Calculated properties

Task: estimate the transition-state theory on r2SCAN+rVV10 result for the etch step *OH + *OH → *O + H2O(g) (H2O forming from OH and a neighbouring OH; once the site has reacted with 2 HBr) on tetragonal SrTiO3(001) exposing a bare TiO2 surface plane (1.21 nm² cell) (remark: not checked against measurements; the initial surface may have a lower form; the products lie above the transition state).
Answer: log10 of the rate constant for crossing the barrier (in s⁻¹) at 25 °C -1.6, log10 of the rate constant for crossing the barrier (in s⁻¹) at 250 °C 4.6 and log10 of the rate constant for crossing the barrier (in s⁻¹) at 600 °C 7.8

Q: What does transition-state theory on HSE06-D3(BJ)//r2SCAN+rVV10 with a CCSD(T) cluster correction give for the reaction Cl* + H* → HCl(g) (recombinative desorption) at neighbouring atoms of two dimers in one row (Si-Cl and Si-H) on otherwise H-covered Si(001)-2×1 under −3.0% in-plane strain (2.22 nm² cell) (remark: r2SCAN+rVV10 missed its lab check on barriers; a state with two lone dangling bonds may have a lower, spin-polarized form; the products lie above the transition state; the saddle may be that of another motion)?
A: The log10 of the rate constant in s⁻¹ at 400 °C is -9.0, the log10 of the rate constant in s⁻¹ at 600 °C is -3.5, the log10 of the rate constant in s⁻¹ at 800 °C is -0.2 and the log10 of the rate constant in s⁻¹ at 1000 °C is 2.2.

Task: estimate the transition-state theory on rev-vdW-DF2//r2SCAN+rVV10 result for the etch step *TaCl3 + *Cl → TaCl4(g) (the Ta is an adatom, and takes Cl from the terrace) on Ta(110) with a terrace Cl coverage of 0.8 nm⁻² (1.23 nm² cell) (remark: not checked against measurements; a higher saddle may lie on the way; its electronic state is in doubt; the products lie above the transition state).
Answer: log10 of the rate constant for crossing the barrier (in s⁻¹) at 25 °C 0.3, log10 of the rate constant for crossing the barrier (in s⁻¹) at 250 °C 5.7 and log10 of the rate constant for crossing the barrier (in s⁻¹) at 600 °C 8.6

Q: What does transition-state theory on HSE06-D3(BJ)//r2SCAN+rVV10 with a ωB97M-V cluster correction give for the reaction N-H* + CoCp2 → N-Co(C5H5)* + CpH (first ligand exchange) on β-Si3N4(0001) with 6.0 NH2 and 6.0 NH per nm² (1.50 nm² cell) (remark: r2SCAN+rVV10 missed its lab check on barriers; a spin crossing wasn't calculated; its electronic state is in doubt)?
A: The common logarithm of the rate constant in s⁻¹ for the adsorbed reactant to cross the barrier at 100 °C is -16.3, the common logarithm of the rate constant in s⁻¹ for the adsorbed reactant to cross the barrier at 200 °C is -10.3, the common logarithm of the rate constant in s⁻¹ for the adsorbed reactant to cross the barrier at 300 °C is -6.4 and the common logarithm of the rate constant in s⁻¹ for the adsorbed reactant to cross the barrier at 400 °C is -3.6.

Task: estimate the transition-state theory on ωB97M-V//r2SCAN+rVV10 result for the reaction H* + H* → H2(g) (recombinative desorption) at the two atoms of one dimer (Si-H and Si-H) on Si0.5Ge0.5(001) 2×1, H-covered, strained to Si, −2.0% (2.36 nm² cell) (remark: r2SCAN+rVV10 missed its lab check on barriers; one random arrangement of the alloy).
Answer: log10 of the rate constant in s⁻¹ at 400 °C -8.0, log10 of the rate constant in s⁻¹ at 600 °C -3.0, log10 of the rate constant in s⁻¹ at 800 °C 0.1 and log10 of the rate constant in s⁻¹ at 1000 °C 2.2

Q: What does transition-state theory on r2SCAN+rVV10 give for the reaction SiH4(g) → SiH3* + H* (dissociative adsorption) at the two atoms of one dimer (bare Si and bare Si) on bare Si0.75Ge0.25(001)-2×1 surface, epitaxially strained to silicon (−1.0%) (2.36 nm² cell) (remark: this method missed its lab check on barriers; one random arrangement of the alloy)?
A: The common logarithm of the rate constant in s⁻¹ for the adsorbed reactant to cross the barrier at 800 °C is 10.3 and the common logarithm of the rate constant in s⁻¹ for the adsorbed reactant to cross the barrier at 1000 °C is 10.6.

Q: What does transition-state theory on r2SCAN+rVV10 give for the reaction O-SiMe2(NMe2)* + MeOH → O-SiMe2(OMe)* + HNMe2 (co-reactant's ligand exchange; following O-H* + SiMe2(NMe2)2 → O-SiMe2(NMe2)* + HNMe2; the grafted Si is bonded to one O of the surface) on hydroxylated (101) surface of α-cristobalite SiO2, 4.9 OH nm⁻², all single silanols (1.63 nm² cell) (remark: this method missed its lab check on barriers; a higher saddle may lie on the way)?
A: The common logarithm of the rate constant in s⁻¹ for the adsorbed reactant to cross the barrier at 100 °C is -2.3, the common logarithm of the rate constant in s⁻¹ for the adsorbed reactant to cross the barrier at 200 °C is 0.9, the common logarithm of the rate constant in s⁻¹ for the adsorbed reactant to cross the barrier at 300 °C is 2.9 and the common logarithm of the rate constant in s⁻¹ for the adsorbed reactant to cross the barrier at 400 °C is 4.4.

Task: estimate the transition-state theory on rev-vdW-DF2//r2SCAN+rVV10 result for the reaction O-H* + GaMe3 → O-GaMe2* + CH4 (first ligand exchange) on hydroxylated (-111) surface of monoclinic ZrO2, bearing 4.5 bridging OH groups per square nanometre (1.33 nm² cell) (remark: r2SCAN+rVV10 missed its lab check on barriers).
Answer: common logarithm of the rate constant in s⁻¹ for the adsorbed reactant to cross the barrier at 300 °C 5.3 and common logarithm of the rate constant in s⁻¹ for the adsorbed reactant to cross the barrier at 400 °C 6.3

Q: What does transition-state theory on HSE06-D3(BJ)//r2SCAN+rVV10 give for the reaction H* + H* → H2(g) (recombinative desorption) at neighbouring atoms of two dimers in one row (Si-H and Si-H) on H-covered Si(001)-2×1 with one C atom in place of the first atom's dimer partner (2.36 nm² cell) (remark: r2SCAN+rVV10 missed its lab check on barriers)?
A: The log10 of the rate constant in s⁻¹ at 400 °C is -3.5, the log10 of the rate constant in s⁻¹ at 600 °C is 0.6, the log10 of the rate constant in s⁻¹ at 800 °C is 3.2 and the log10 of the rate constant in s⁻¹ at 1000 °C is 5.0.

Q: What does transition-state theory on r2SCAN+rVV10 give for the reaction Cl* + H* → HCl(g) (recombinative desorption) at neighbouring atoms of two dimers in one row (Ge-Cl and Ge-H) on Ge(001)-(2×1), bare except at the reaction site (2.56 nm² cell) (remark: this method missed its lab check on barriers; the products lie above the transition state)?
A: The log10 of the rate constant in s⁻¹ at 300 °C is 1.1, the log10 of the rate constant in s⁻¹ at 400 °C is 2.8 and the log10 of the rate constant in s⁻¹ at 500 °C is 4.1.

Q: What does transition-state theory on HSE06-D3(BJ)//r2SCAN+rVV10 with a CCSD(T) cluster correction give for the reaction CH3* → CH2* + H* (decomposition of an adsorbed fragment; the group's H moves to a surface C atom that is two bonds from its site) at two neighbouring top atoms (C-CH3 and bare C) on otherwise H-covered diamond(111) (0.88 nm² cell) (remark: r2SCAN+rVV10 missed its lab check on barriers)?
A: The log₁₀(k/s⁻¹) for barrier crossing at 700 °C is 6.8, the log₁₀(k/s⁻¹) for barrier crossing at 900 °C is 7.8 and the log₁₀(k/s⁻¹) for barrier crossing at 1100 °C is 8.6.

Q: What does transition-state theory on rev-vdW-DF2//r2SCAN+rVV10 give for the reaction aniline → NHPh* + H* (dissociative adsorption) on adsorbate-free Co(0001) (0.84 nm² cell) (remark: r2SCAN+rVV10 missed its lab check on barriers)?
A: The common logarithm of the rate constant in s⁻¹ for the adsorbed reactant to cross the barrier at 100 °C is 4.3, the common logarithm of the rate constant in s⁻¹ for the adsorbed reactant to cross the barrier at 200 °C is 6.2, the common logarithm of the rate constant in s⁻¹ for the adsorbed reactant to cross the barrier at 300 °C is 7.4 and the common logarithm of the rate constant in s⁻¹ for the adsorbed reactant to cross the barrier at 400 °C is 8.3.

Q: What does transition-state theory on ωB97M-V//r2SCAN+rVV10 give for the reaction N-H* + N-AlMe2* → (N)2AlMe* + CH4 (later ligand exchange; following N-H* + AlMe3 → N-AlMe2* + CH4; the grafted Al is bonded to one N and one NH2 of the surface) on AlN (10-10) surface, NH2:Al = 1:1 and H:N = 1:1 in the top layer, NH2 on Al and H on N (0.93 nm² cell) (remark: r2SCAN+rVV10 missed its lab check on barriers; a higher saddle may lie on the way; a lower path may exist)?
A: The log10 of the rate constant in s⁻¹ at 100 °C is -8.6, the log10 of the rate constant in s⁻¹ at 200 °C is -4.1, the log10 of the rate constant in s⁻¹ at 300 °C is -1.1 and the log10 of the rate constant in s⁻¹ at 400 °C is 1.0.

Q: What does transition-state theory on rev-vdW-DF2//r2SCAN+rVV10 give for the reaction SiH3* + H* → SiH4(g) (recombinative desorption) at an adatom and the nearest rest atom (N-SiH3 and Ga-H) on otherwise H-covered GaN(0001)-2×2 with N adatoms (1.05 nm² cell) (remark: r2SCAN+rVV10 missed its lab check on barriers; the products lie above the transition state)?
A: The log10 of the rate constant in s⁻¹ at 700 °C is -1.8, the log10 of the rate constant in s⁻¹ at 900 °C is 0.7 and the log10 of the rate constant in s⁻¹ at 1100 °C is 2.5.

Q: What does transition-state theory on r2SCAN+rVV10 give for the reaction O-H* + O-InMe2* → (O)2InMe* + CH4 (later ligand exchange; following O-H* + InMe3 → O-InMe2* + CH4; the grafted In is bonded to one O and one OH of the surface) on hydroxylated (110) face of rutile SnO2 with 4.7 terminal OH and 4.7 bridging OH per nm² (1.29 nm² cell) (remark: this method missed its lab check on barriers; sensitive to the slab's thickness)?
A: The log10 of the rate constant in s⁻¹ at 100 °C is -0.1, the log10 of the rate constant in s⁻¹ at 200 °C is 2.8, the log10 of the rate constant in s⁻¹ at 300 °C is 4.6 and the log10 of the rate constant in s⁻¹ at 400 °C is 5.9.

Task: estimate the transition-state theory on rev-vdW-DF2//r2SCAN+rVV10 result for the reaction Ga (second layer) + Ge (top layer) → Ga (top layer) + Ge (second layer) (direct exchange between the top two layers; the two bonded atoms swap places directly, with no adatom or vacancy to help) on clean Si(001)-(2×1) with a top layer of Ge (2.36 nm² cell) (remark: not checked against measurements).
Answer: log10 k_int (k_int in s⁻¹, from an intermediate) at 400 °C 8.1, log10 k_int (k_int in s⁻¹, from an intermediate) at 600 °C 9.3, log10 k_int (k_int in s⁻¹, from an intermediate) at 800 °C 10.1 and log10 k_int (k_int in s⁻¹, from an intermediate) at 1000 °C 10.6

Task: estimate the transition-state theory on r2SCAN+rVV10 result for the reaction HfCl3* → HfCl2* + Cl* (further dissociation; following HfCl4 → HfCl3* + Cl*; the grafted Hf is bonded to one N of the surface) on bare TiN(100) (1.16 nm² cell) (remark: not checked against measurements; a lower path may exist; its electronic state is in doubt).
Answer: log10 of the rate constant in s⁻¹ at 100 °C -2.0, log10 of the rate constant in s⁻¹ at 200 °C 1.0, log10 of the rate constant in s⁻¹ at 300 °C 3.0 and log10 of the rate constant in s⁻¹ at 400 °C 4.4